DFT results

IrRhTa [P63/mmc, No. 194], neutral vacancy on the Ir sublattice (VIr), 36-atom simulation cell by r2SCAN → average DOS within approximately ±0.4 eV of the Fermi level 0.544 states/eV per atom
LaPt5Sb [P-1, No. 2], neutral vacancy on the Sb sublattice (VSb), 42-atom simulation cell by r2SCAN → average DOS within approximately ±0.4 eV of the Fermi level 0.568 states/eV per atom
Al7Co5Cu2 [P4/mmm, No. 123] by HSEsol → average DOS within approximately ±0.4 eV of the Fermi level 0.234 states/eV per atom, Hill shear modulus 123.0 GPa, aggregate Young's modulus Y (VRH) 301.6 GPa, single-crystal elastic constant C11 343.2 GPa, single-crystal elastic constant C12 109.8 GPa, single-crystal elastic constant C13 124.1 GPa
Ag14AuZn [Amm2, No. 38], neutral vacancy on the Ag sublattice (VAg) (site 3 of 7), 32-atom simulation cell by PBEsol → average DOS within approximately ±0.4 eV of the Fermi level 0.245 states/eV per atom
N5Ta4 [I4/m, No. 87], Ca replacing Ta (CaTa), 25% Ca doping by LDA → average DOS within approximately ±0.4 eV of the Fermi level 0.235 states/eV per atom
Al7Cu2LaY2 [C2/m, No. 12], neutral vacancy on the Al sublattice (VAl) (7-fold site), 36-atom simulation cell by vdW-DF → average DOS within approximately ±0.4 eV of the Fermi level 0.458 states/eV per atom
Al5AsGa3N7 [Cm, No. 8], neutral vacancy on the N sublattice (VN) (site 1 of 7), 32-atom simulation cell by v2-sregTM → average DOS within approximately ±0.4 eV of the Fermi level 0.101 states/eV per atom
InAl5N3As3 [Cm], Sb substituting for As (site 2 of 3), 16.7% Sb by PBEsol → average DOS within approximately ±0.4 eV of the Fermi level 0.092 states/eV per atom
tetragonal CoMoO6Sr2, La replacing Sr (LaSr), 1/6 substitution by AM05 (remark: not the ground state) → average DOS within approximately ±0.4 eV of the Fermi level 0.314 states/eV per atom, spin polarization P close to the Fermi level -84.28 %, total spin moment per cell 8 Bohr magnetons, highest spin magnetic moment among all atomic sites 2.474 Bohr magnetons
SiTi [Cmmm, No. 65] by r2SCAN → average DOS within approximately ±0.4 eV of the Fermi level 0.546 states/eV per atom
Ga2SnY5 [Fmmm, No. 69], Sb replacing Sn (SbSn), 1/4 substitution by PBEsol (remark: doubtful: it relaxed to a cell whose proportions differ from the given one's by over 8%) → average DOS within approximately ±0.4 eV of the Fermi level 1.094 states/eV per atom
TaSn4Se10 [P-3m1] by r2SCAN+D3(BJ) (remark: doubtful: the cell's symmetry or starting geometry may have kept it from a lower structure) → average DOS within approximately ±0.4 eV of the Fermi level 0.195 states/eV per atom